Calculated properties

Zr$_{4}$GaB (P4/mcc, No. 124) by LDA -> average volume per atom 17 Å³/atom